Computed values

compound, space group, method, Ni d-band mismatch vs. Pd (occupied states) [eV]
hexagonal dinickel silicide, No. 189, r2SCAN meta-GGA, 0.29
VNiB2, Pnma, r2SCAN meta-GGA, 0.47
tetragonal Ni₂Si₂Zr, No. 139, r2SCAN meta-GGA, 0.31
rhombohedral B₂Ni₇Zr₃, No. 166, r2SCAN meta-GGA, 0.35
tetragonal B₂Ni₄Sc, No. 141, r2SCAN meta-GGA, 0.30
monoclinic As₂MoNi, No. 11, r2SCAN meta-GGA, 0.39
TaNi2Si2, I4/mmm, r2SCAN meta-GGA, 0.25
Ni4Zn3B2, C2/m, r2SCAN meta-GGA, 0.20